Computed values

diamond cubic Si (Fd-3m, no. 227), tellurium on a lattice site next to fluorine in an interstitial position (Te_Si–F_i), charge +1, atom: Te with 4 Si at 2.60 to 2.87 Å, part of the defect by PBEsol ΔSCF on r²SCAN geometries (remark: such values missed their lab check, which had only other elements; one k-point can split like atoms by about 0.3 eV) -> Te 3d BE shift referenced to the tellurium-on-silicon defect with charge +2 -0.60 eV